| Crystal | Case | Functional | Remark | Result |
|---|---|---|---|---|
| the 180° domain wall on (010) in polar orthorhombic (Pca21) HfO2 | with the tetragonal pattern reversed and the polar layers in register, which is locally Pbca | r2SCAN | not checked against measurements | domain wall formation energy per unit area -27.4 mJ/m²; DW motion barrier, whole wall one step, O crossing the cation plane 245.9 mJ/m²; change in polarization across the wall, with oxygen crossing the cation plane 138.7 μC/cm2 |
| the 180° domain wall on (010) in polar orthorhombic (Pca21) Hf0.5Zr0.5O2 | with the tetragonal pattern kept and the polar layers shifted by half a cell, cations ordered in planes that alternate along c, at -3% biaxial strain across the polar axis | r2SCAN | not checked against measurements | domain wall formation energy per unit area 390.5 mJ/m²; barrier to translate the whole wall by one step with each O remaining in its original cation tetrahedron 73.8 mJ/m²; polarisation jump ΔP across the wall, oxygen not leaving its cation tetrahedron 124.7 μC/cm2 |
| 180° wall with an (010) wall plane in the polar o-phase (Pca2_1) of ZrO2 | unflipped tetragonal pattern, in-register polar layers, under -1.5% (a) and 0% (b) strain orthogonal to the polar axis | r2SCAN | not checked against measurements | domain wall formation energy per unit area 278.7 mJ/m²; barrier to translate the whole wall by one step with each O remaining in its original cation tetrahedron 38.6 mJ/m²; polarisation jump ΔP across the wall, oxygen not leaving its cation tetrahedron 108.4 μC/cm2 |